Computed values

We ran HSE06 on tetragonal La1 Os1 Ru1 Si2 [I-4m2] and found that its enthalpy of formation is -0.9 eV atom⁻¹.
When rhombohedral Pt1 S7 Sn3 Te1 [R3m] ([0001] axis strained uniaxially by +2%) is calculated with HSE06, the electron band mass is 0.49 m_e.
When Nb4Sn3 [I4/mmm] is calculated with PET-OMat-S (machine-learned potential), the volume is 20 Å3/atom.
When monoclinic Pd1 Se1 Tl1 [C2/m] is calculated with r²SCAN, the enthalpy of formation is -0.4 eV atom⁻¹.
We ran SevenNet-l3i5 (machine-learned potential) on monoclinic Au4 Ba1 Sn4 Sr3 [C2/m] and found that its enthalpy of formation is -0.7 eV atom⁻¹.
We ran LDA on triclinic C14H14N4O6 [P-1] (at 1 GPa) and found that its theoretical minimum direct energy gap is 1.945 eV.
We ran MACE-MPA-0 (machine-learned potential) on orthorhombic Ca2 O1 S1 [Pmma] and found that its polycrystalline shear modulus in the Voigt-Reuss-Hill approximation is 31.18 GPa, its aggregate Young's modulus Y (VRH) is 80.18 GPa, its ν (Hill average) is 0.286, its longitudinal wave velocity of the polycrystalline aggregate is 6.025 km/s, its speed of sound (shear waves, polycrystal) is 3.300 km/s and its Debye temperature ΘD from the average sound velocity is 413.5 K.
When rhombohedral Co1 Fe1 Pt5 [R3m] is calculated with r²SCAN, the average DOS within approximately ±0.2 eV of the Fermi level is 0.818 states/eV per atom, the DOS spin polarization near EF is -30.64 % and the maximum local spin moment is 3.210 Bohr magnetons.
We ran WC on tetragonal Cu1 Te2 Tl1 [P-4m2] and found that its volume is 32 Å3/atom.
When tetragonal Ge3 Hg4 Sr1 [P4/mmm] is calculated with MACE-MPA-0 (machine-learned potential) (remark: without LO-TO splitting), the highest Γ-point phonon frequency is 196 cm^-1.
We ran r2SCAN+D3(BJ) on rhombohedral tin(IV) sulfide [R-3m] (at 2 GPa) and found that its electron band mass is 0.42 m_e.
When rhombohedral Al1 In3 N5 Sc1 [R3m] is calculated with r²SCAN, the theoretical minimum direct energy gap is 0.833 eV.